r²SCAN+U run on BaNp2F11 in Ima2 finished: theoretical Eg = 0.39 eV
r²SCAN run on Y2OS in P4/nmm finished: theoretical Eg = 0.00 eV
HSE06 run on beta-Gd2B4O9 finished: theoretical Eg = 7.21 eV
HSE06 run on C20H18CdN8O10 in P-1 finished: theoretical Eg = 2.46 eV